SrAg<sub>4</sub>Zn [P-6m2] / HISS (remark: doubtful) / density of states within about 0.2 eV of the Fermi level 0.377 states/eV per atom
Sr2TeCl2 [P-3m1], on the lattice of Ca2TeCl2 / rev-vdW-DF2 / calculated band gap 2.67 eV
BaMoAsO6 [P-31c] / DFT-PBEsol / net moment 0.02 μB/atom
CaFeOS [Cmc21], on the lattice of CaCoOS / DFT-r2SCAN / mean distance to the nearest neighbour 2.071 Å / mean distance from the Fe site to its first shell of neighbours 1.854 Å